Simulation summary

With DFT-r2SCAN, we obtain for SnTiBa2O6 (space group P4/mmm) (remark: doubtful: it includes the strain energy of another functional's geometry) a formation enthalpy of -2.95 eV atom⁻¹.

Calculations on GaAlPSb (space group P3m1) with WC yield a formation enthalpy of -0.20 eV atom⁻¹.